Simulation summary

compound  space group  functional  permittivity at 633 nm (ε1)  permittivity at 633 nm (ε2)
cubic MgZrPtGa  F4̄3m  r2SCAN  0.94  15
monoclinic Zr₂Ni  C2/m  r2SCAN  -2.6  26
TiNb3Ir4  P4/mmm  r2SCAN  16  28
Ba2SrSi6  P6/mmm  r2SCAN  -5.0  4.5